Computed values

1. Ra₂CdBi₂ (Ibam), Cdᵢ⁰ defect, pure-element reservoirs, 30-atom supercell: N12 (remark: doubtful: it includes the strain energy of another functional's geometry) E_f 0.55 eV
2. Zn₆S₄SeTe (Cm), v_Zn⁰ defect (site 2 of 6), pure-element reservoirs, 36-atom supercell: GGA-PBEsol E_f 2.07 eV
3. VZn7 (Fm-3m), neutral Zn-on-V antisite, 32-atom cell, V-rich: HSE (remark: doubtful: it includes the strain energy of another functional's geometry) E_f 0.05 eV
4. indium arsenide (P4₂/mnm), Hᵢ⁰ defect, supercell size: 32 atoms, chemical potential limit: In-rich: PBEsol+D3 (remark: doubtful: it includes the strain energy of another functional's geometry) E_f 0.83 eV
5. LuFe4B (P6/mmm), neutral Lu vacancy (20-fold site), 36-atom cell, from the pure elements: GGA-PBEsol E_f 5.26 eV
6. Ta₃Cr₈Ga (P3m1), v_Ta⁰ defect (next to 12 Cr, 3 Ga and 1 Ta), pure-element reservoirs, 36-atom supercell: r2SCAN+rVV10 E_f 5.40 eV
7. HfCuGaAl (Pmmm), neutral H interstitial, 32-atom cell, from the pure elements: MACE-MPA-0 (machine-learned potential) E_f 0.23 eV
8. YTiIr₂Al (I4̄m2), v_Y⁰ defect, pure-element reservoirs, 25-atom supercell: rVV10+SOC E_f 3.90 eV
9. Y2GeCl2, neutral Y vacancy in a sheet, 45-atom cell, from the pure elements: vdW-DF3-opt1 (remark: doubtful: it includes the strain energy of another functional's geometry) E_f 4.64 eV
10. sodium manganese trichloride (R3̄), v_Na⁰ defect, pure-element reservoirs, 30-atom supercell: GGA-PBEsol E_f 3.05 eV
11. InGa₃P₂Sb₂ (P4̄m2), v_P⁰ defect, pure-element reservoirs, 32-atom supercell: LDA (remark: doubtful: it includes the strain energy of another functional's geometry) E_f 2.82 eV
12. Ba4ZnAl (P4/mmm), neutral Zn vacancy, 24-atom cell, from the pure elements: r2SCAN+SOC (remark: doubtful: it includes the strain energy of another functional's geometry) E_f 0.87 eV
13. LaNiCu11 (P-1), neutral Cu vacancy (next to 9 Cu, 2 La and 1 Ni), 26-atom cell, from the pure elements: r²SCAN E_f 1.10 eV
14. CdIn2GeO6 (R3), neutral Ne interstitial, 40-atom cell, from the pure elements: r2SCAN+rVV10 (remark: doubtful: it includes the strain energy of another functional's geometry) E_f 2.11 eV
15. Al6AsSb5 (Cm), neutral Al vacancy (site 1 of 6), 48-atom cell, from the pure elements: TPSS (remark: doubtful: it includes the strain energy of another functional's geometry) E_f 2.30 eV
16. PtCu₈ (I4/mmm), Nᵢ⁰ defect, pure-element reservoirs, 27-atom supercell: MACE-MPA-0 (machine-learned potential) E_f 2.02 eV